Calculated properties

rutile GeO2 (space group P42/mnm), vacancy of Ge next to interstitial H, charge -2, spin 1/2, about Cs symmetry, nucleus: Ge with 6 O at 1.78 to 1.95 Å, 3.37 Å from the atom with the most spin, mean of 2 alike / HSE06 (remark: the isotropic part lacks core polarization) / isotropic hyperfine coupling A_iso of the ⁷³Ge nucleus 0.86 MHz / b(⁷³Ge) (hyperfine tensor with A∥ = a + 2b) -0.08 MHz
zinc-blende Si₀.₅Ge₀.₅, (P_Ge–V_Si) defect complex, an ordered alloy, charge -1, spin 1, about C3v symmetry, nucleus: Ge with 4 Si at 2.40 to 2.41 Å, 4.09 Å from the atom with the most spin, mean of 3 alike / r2SCAN on HSE06 geometries (remark: the ground state is unsure; the isotropic part lacks core polarization) / isotropic hyperfine coupling A_iso of the ⁷³Ge nucleus -4.37 MHz / b(⁷³Ge) (hyperfine tensor with A∥ = a + 2b) -0.78 MHz
Ge-I, (V_Ge–V_Ge) defect complex, at the measured lattice, charge -2, spin 1, about C2h symmetry, nucleus: Ge with 4 Ge at 2.45 to 2.49 Å, 4.41 Å from the atom with the most spin, mean of 2 alike / HSE06 (remark: the ground state is unsure; probably depends on the cell's size; the isotropic part lacks core polarization) / isotropic hyperfine coupling A_iso of the ⁷³Ge nucleus -5.48 MHz / b(⁷³Ge) (hyperfine tensor with A∥ = a + 2b) -0.21 MHz